At the LDA level, a (111)-stacked superlattice of perovskite-structured BaTiO₃ and CaTiO₃ (alternating layers 1 and 1 cation planes thick, mechanically free) (remark: not checked against measurements) shows an energy with respect to 0.5 BaTiO₃ + 0.5 CaTiO₃ in their perovskite phases of 224.3 meV per formula unit.